We ran transition-state theory on ωB97M-V//r2SCAN+rVV10 on the reaction O-H* + HfCl4 → O-HfCl3* + HCl at a full inhibitor layer of benzenethiol (bound by PhSH + OH* → C6H5S* + H2O; 4.2 per nm²) on amorphous HfO2 surface bearing 6.7 OH groups per nm² (supercell area 1.19 nm², p_gas = 10 Pa) (remark: not checked against measurements; from a constrained structure, not a true saddle; one patch of a glass that a learned potential made; other bonds change too; with estimated vibrations) and found that its log₁₀ of the net reaction rate per surface site (s⁻¹) at 150 °C, side reactions ignored is -15.1, its log₁₀ of the net reaction rate per surface site (s⁻¹) at 250 °C, side reactions ignored is -12.4 and its log₁₀ of the net reaction rate per surface site (s⁻¹) at 350 °C, side reactions ignored is -10.6.
When the CH2CHCH* + O* → CH2CHC* + OH* step on the (0001) surface of Ru is calculated with harmonic transition-state theory on rev-vdW-DF2 (remark: this method missed its lab check on barriers), the log10 of the forward rate constant in s⁻¹ at 200 °C, per site at unit coverages is -0.8, the log10 of the forward rate constant in s⁻¹ at 300 °C, per site at unit coverages is 1.7, the log10 of the forward rate constant in s⁻¹ at 400 °C, per site at unit coverages is 3.4 and the base-10 logarithm of the per-site reverse rate constant in s⁻¹ at 300 °C and unit coverages is 4.7.
We ran ωB97M-V/SMD//B3LYP-D4 on the first transition state in the aqueous oxidation of the Si-H bond of Si(SiH3)(PH2)(OH)-H (a cluster model of silicon with phosphorus) by H2O2 (3 further explicit waters, etchant at 1 mol/L, multistep oxidation; at this point: Si-O forms and H transfer) and found that its Wiberg bond order between the central Si and the leaving H is 0.80, its IAO net charge q(Si) of the central atom is 0.87 e, its IAO-derived partial atomic charge on the H being displaced is -0.26 e and its Wiberg index for the partially formed Si-O bond is 0.32.
When the Va_N–Si_N pair in beta-Si3N4 in P63/m (charge +1, spin 1/2, on the N site with 3 Si at a mean 1.73 Å and the N site with 3 Si at a mean 1.74 Å, about C1 symmetry, nucleus: Si with 4 N at 1.72 to 1.74 Å, 5.93 Å from the atom with the most spin) is calculated with DD-PBE0 on HSE06 geometries (remark: the isotropic part lacks core polarization), the A_iso(²⁹Si) is -22.2 MHz and the axial spin-dipolar term b of the ²⁹Si A-tensor (A∥ = a_iso + 2b) is -1.91 MHz.
We ran r2SCAN+rVV10 on a 4-atom In cluster on bare MgO(100) (lowest heaped or upright form) and found that its r_min(In-In) within the cluster is 2.70 angstrom, its shortest adsorbate–O(surface) distance is 2.31 angstrom, its Q_Bader of the cluster is -0.16 e, its Hirshfeld-partitioned net spin moment on the supported cluster is 0.0 μB and its metal–support adhesion energy of the whole cluster, with the free cluster held in its adsorbed shape (positive if bound) is 2.13 eV.
We ran r2SCAN+rVV10 on the reaction Ga(CH3)3(g) → Ga(CH3)2* + CH3* (dissociative adsorption) at two neighbouring rebonded atoms at a step's foot (bare Si and bare Si) on otherwise H-covered Si(001)-2×1 with rebonded SB steps (4.73 nm² cell) and found that its zero-point energy correction to the reaction energy from the separated reactants to the product is 0.07 eV.
We ran RPBE on rescaled rev-vdW-DF2 geometries on diffusion of subsurface F toward the Al/Sc-terminated Al3Sc(111) surface (F areal density 1.1 nm⁻², from the energetically preferred site 2.15–4.3 Å below the surface to that in the top 2.15 Å) (remark: not checked against measurements) and found that its overall ΔE‡ (no ZPE correction) is 0.12 eV.
We ran rev-vdW-DF2//r2SCAN+rVV10 on the reaction O-H* + Mo(PhEt)2 → O-Mo(PhEt)(PhEt·H)* (Mo(PhEt)2 = bis(ethylbenzene)molybdenum) at a full inhibitor layer of (dimethylamino)trimethylsilane (bound by SiMe3(NMe2) + H* → SiC3H9* + C2H7N; 2.8 per nm²), less one molecule per cell, on amorphous SiO2 surface bearing 4.1 OH groups per nm² (1.45 nm² periodic slab model) (remark: not checked against measurements; one patch of a glass that a learned potential made; the slab has a lower form) and found that its reaction energy to the adsorbed products, relative to the separated reactants is 0.14 eV.